Simulation summary

Mn2NiO6 [No. 162] by r2SCAN+U => universal anisotropy index A^U 0.45
Ba2AsTe4 [No. 11] by r2SCAN+rVV10 => universal anisotropy index A^U 0.79
CoNiTe6 [No. 148] by r2SCAN meta-GGA => universal anisotropy index A^U 1.8
Zn6CuCa2 [No. 164] by r2SCAN meta-GGA => universal anisotropy index A^U 9.6